First-principles data

Zn$_{2}$SnSiN$_{4}$ (Pmn2$_{1}$) | ensemble Monte Carlo (on r²SCAN's valleys corrected by HSE06) | electron drift velocity reduction from E$_{peak}$ to 2E_peak 26 % | peak drift velocity v$_{p}$ of electrons 2.85 10⁷ cm/s | field required for 90% of maximum electron velocity 150 kV/cm | MC-simulated electron mobility μ$_{n}$ along the applied field 920 cm² V⁻¹ s⁻¹ | field strength at which the electron drift velocity v$_{d}$ peaks 220 kV/cm | electron ⟨E⟩ at 100 kV/cm 0.103 eV
CuPt-ordered In$_{0.5}$Ga$_{0.5}$P | ensemble Monte Carlo (on r²SCAN's valleys corrected by HSE06) | electron drift velocity reduction from E$_{peak}$ to 2E_peak 27 % | peak drift velocity v$_{p}$ of electrons 2.22 10⁷ cm/s | field required for 90% of maximum electron velocity 11 kV/cm | MC-simulated electron mobility μ$_{n}$ along the applied field 3900 cm² V⁻¹ s⁻¹ | field strength at which the electron drift velocity v$_{d}$ peaks 16 kV/cm | electron ⟨E⟩ at 100 kV/cm 0.704 eV
defect chalcopyrite zinc indium telluride | ensemble Monte Carlo (on r²SCAN's valleys corrected by HSE06) | electron drift velocity reduction from E$_{peak}$ to 2E_peak 13 % | peak drift velocity v$_{p}$ of electrons 0.80 10⁷ cm/s | field required for 90% of maximum electron velocity 8.4 kV/cm | MC-simulated electron mobility μ$_{n}$ along the applied field 1100 cm² V⁻¹ s⁻¹ | electron ⟨E⟩ at 100 kV/cm 0.346 eV | transient electron drift velocity averaged over the initial 50 nm at 100 kV/cm 1.13 10⁷ cm/s
CaZn$_{2}$N$_{2}$ (P-3m1) | ensemble Monte Carlo (on r²SCAN's valleys corrected by HSE06) | electron drift velocity reduction from E$_{peak}$ to 2E_peak 36 % | peak drift velocity v$_{p}$ of electrons 2.68 10⁷ cm/s | field required for 90% of maximum electron velocity 110 kV/cm | MC-simulated electron mobility μ$_{n}$ along the applied field 800 cm² V⁻¹ s⁻¹ | field strength at which the electron drift velocity v$_{d}$ peaks 160 kV/cm | electron ⟨E⟩ at 300 kV/cm 1.207 eV
CuIn5S8 (F-43m) | ensemble Monte Carlo (on r²SCAN's valleys corrected by HSE06) | electron drift velocity reduction from E$_{peak}$ to 2E_peak 29 % | peak drift velocity v$_{p}$ of electrons 1.90 10⁷ cm/s | field required for 90% of maximum electron velocity 33 kV/cm | MC-simulated electron mobility μ$_{n}$ along the applied field 820 cm² V⁻¹ s⁻¹ | field strength at which the electron drift velocity v$_{d}$ peaks 46 kV/cm | electron ⟨E⟩ at 100 kV/cm 0.755 eV
AgBiOSe (P4/nmm) | ensemble Monte Carlo (on r²SCAN's valleys corrected by HSE06) | electron drift velocity reduction from E$_{peak}$ to 2E_peak 29 % | peak drift velocity v$_{p}$ of electrons 1.46 10⁷ cm/s | field required for 90% of maximum electron velocity 65 kV/cm | MC-simulated electron mobility μ$_{n}$ along the applied field 250 cm² V⁻¹ s⁻¹ | field strength at which the electron drift velocity v$_{d}$ peaks 88 kV/cm | electron ⟨E⟩ at 100 kV/cm 0.346 eV
CaBi$_{2}$Se$_{4}$ (R-3m) | ensemble Monte Carlo (on r²SCAN's valleys corrected by HSE06) | electron drift velocity reduction from E$_{peak}$ to 2E_peak 22 % | peak drift velocity v$_{p}$ of electrons 0.70 10⁷ cm/s | field required for 90% of maximum electron velocity 54 kV/cm | MC-simulated electron mobility μ$_{n}$ along the applied field 160 cm² V⁻¹ s⁻¹ | field strength at which the electron drift velocity v$_{d}$ peaks 81 kV/cm | electron ⟨E⟩ at 100 kV/cm 0.185 eV
BeGeAsP (Cc) | ensemble Monte Carlo (on r²SCAN's valleys corrected by HSE06) | electron drift velocity reduction from E$_{peak}$ to 2E_peak 8 % | peak drift velocity v$_{p}$ of electrons 0.975 10⁷ cm/s | field required for 90% of maximum electron velocity 28 kV/cm | MC-simulated electron mobility μ$_{n}$ along the applied field 730 cm² V⁻¹ s⁻¹ | electron ⟨E⟩ at 100 kV/cm 0.247 eV | transient electron drift velocity averaged over the initial 50 nm at 100 kV/cm 1.25 10⁷ cm/s
AgZnGaTe$_{3}$ (Cm) | ensemble Monte Carlo (on r²SCAN's valleys corrected by HSE06) | electron drift velocity reduction from E$_{peak}$ to 2E_peak 11 % | peak drift velocity v$_{p}$ of electrons 1.07 10⁷ cm/s | field required for 90% of maximum electron velocity 6.8 kV/cm | MC-simulated electron mobility μ$_{n}$ along the applied field 2300 cm² V⁻¹ s⁻¹ | electron ⟨E⟩ at 20 kV/cm 0.229 eV | transient electron drift velocity averaged over the initial 50 nm at 20 kV/cm 1.71 10⁷ cm/s
AgZn2GaSe4 (I-42m) | ensemble Monte Carlo (on r²SCAN's valleys corrected by HSE06) | electron drift velocity reduction from E$_{peak}$ to 2E_peak 36 % | peak drift velocity v$_{p}$ of electrons 1.84 10⁷ cm/s | field required for 90% of maximum electron velocity 17 kV/cm | MC-simulated electron mobility μ$_{n}$ along the applied field 1100 cm² V⁻¹ s⁻¹ | field strength at which the electron drift velocity v$_{d}$ peaks 23 kV/cm | electron ⟨E⟩ at 100 kV/cm 1.094 eV
Ca$_{4}$ZnO$_{5}$ (I4) | ensemble Monte Carlo (on r²SCAN's valleys corrected by HSE06) | electron drift velocity reduction from E$_{peak}$ to 2E_peak 22 % | peak drift velocity v$_{p}$ of electrons 1.61 10⁷ cm/s | field required for 90% of maximum electron velocity 550 kV/cm | MC-simulated electron mobility μ$_{n}$ along the applied field 77 cm² V⁻¹ s⁻¹ | field strength at which the electron drift velocity v$_{d}$ peaks 780 kV/cm | electron ⟨E⟩ at 300 kV/cm 0.067 eV
Zn$_{2}$Si$_{2}$As$_{3}$P (C2) | ensemble Monte Carlo (on r²SCAN's valleys corrected by HSE06) | electron drift velocity reduction from E$_{peak}$ to 2E_peak 10 % | peak drift velocity v$_{p}$ of electrons 0.87 10⁷ cm/s | field required for 90% of maximum electron velocity 57 kV/cm | MC-simulated electron mobility μ$_{n}$ along the applied field 290 cm² V⁻¹ s⁻¹ | electron ⟨E⟩ at 100 kV/cm 0.240 eV | transient electron drift velocity averaged over the initial 50 nm at 100 kV/cm 1.00 10⁷ cm/s
Cd$_{2}$Ge$_{2}$AsP$_{3}$ (C2) | ensemble Monte Carlo (on r²SCAN's valleys corrected by HSE06) | electron drift velocity reduction from E$_{peak}$ to 2E_peak 30 % | peak drift velocity v$_{p}$ of electrons 2.00 10⁷ cm/s | transient electron drift velocity averaged over the initial 50 nm at 100 kV/cm 4.27 10⁷ cm/s | electron drift velocity under an applied field of 100 kV/cm 0.67 10⁷ cm/s
Ag2BeGeS4 (I-4) | ensemble Monte Carlo (on r²SCAN's valleys corrected by HSE06) | electron drift velocity reduction from E$_{peak}$ to 2E_peak 18 % | peak drift velocity v$_{p}$ of electrons 1.347 10⁷ cm/s | field required for 90% of maximum electron velocity 43 kV/cm | MC-simulated electron mobility μ$_{n}$ along the applied field 460 cm² V⁻¹ s⁻¹ | electron ⟨E⟩ at 100 kV/cm 0.214 eV | transient electron drift velocity averaged over the initial 50 nm at 100 kV/cm 1.54 10⁷ cm/s
Zn$_{2}$Sn$_{2}$As$_{3}$P (C2) | ensemble Monte Carlo (on r²SCAN's valleys corrected by HSE06) | electron drift velocity reduction from E$_{peak}$ to 2E_peak 33 % | peak drift velocity v$_{p}$ of electrons 2.27 10⁷ cm/s | field required for 90% of maximum electron velocity 2.4 kV/cm | MC-simulated electron mobility μ$_{n}$ along the applied field 13000 cm² V⁻¹ s⁻¹ | field strength at which the electron drift velocity v$_{d}$ peaks 3.3 kV/cm | electron ⟨E⟩ at 100 kV/cm 0.729 eV
BeZnSi2As4 (I-4) | ensemble Monte Carlo (on r²SCAN's valleys corrected by HSE06) | electron drift velocity reduction from E$_{peak}$ to 2E_peak 11 % | peak drift velocity v$_{p}$ of electrons 1.044 10⁷ cm/s | field required for 90% of maximum electron velocity 51 kV/cm | MC-simulated electron mobility μ$_{n}$ along the applied field 460 cm² V⁻¹ s⁻¹ | electron ⟨E⟩ at 100 kV/cm 0.161 eV | transient electron drift velocity averaged over the initial 50 nm at 100 kV/cm 1.18 10⁷ cm/s
Ag2ZnSnS4 (I-42m) | ensemble Monte Carlo (on r²SCAN's valleys corrected by HSE06) | electron drift velocity reduction from E$_{peak}$ to 2E_peak 24 % | peak drift velocity v$_{p}$ of electrons 1.69 10⁷ cm/s | field required for 90% of maximum electron velocity 30 kV/cm | MC-simulated electron mobility μ$_{n}$ along the applied field 770 cm² V⁻¹ s⁻¹ | field strength at which the electron drift velocity v$_{d}$ peaks 43 kV/cm | electron ⟨E⟩ at 100 kV/cm 0.523 eV
Mg$_{2}$CdZn$_{2}$Se$_{5}$ (Imm2) | ensemble Monte Carlo (on r²SCAN's valleys corrected by HSE06) | electron drift velocity reduction from E$_{peak}$ to 2E_peak 33 % | peak drift velocity v$_{p}$ of electrons 1.84 10⁷ cm/s | field required for 90% of maximum electron velocity 37 kV/cm | MC-simulated electron mobility μ$_{n}$ along the applied field 600 cm² V⁻¹ s⁻¹ | field strength at which the electron drift velocity v$_{d}$ peaks 49 kV/cm | electron ⟨E⟩ at 100 kV/cm 0.996 eV
ZnBeO2 (I-42d) | ensemble Monte Carlo (on r²SCAN's valleys corrected by HSE06) | electron drift velocity reduction from E$_{peak}$ to 2E_peak 30 % | peak drift velocity v$_{p}$ of electrons 2.47 10⁷ cm/s | field required for 90% of maximum electron velocity 540 kV/cm | MC-simulated electron mobility μ$_{n}$ along the applied field 230 cm² V⁻¹ s⁻¹ | field strength at which the electron drift velocity v$_{d}$ peaks 730 kV/cm | electron ⟨E⟩ at 300 kV/cm 0.098 eV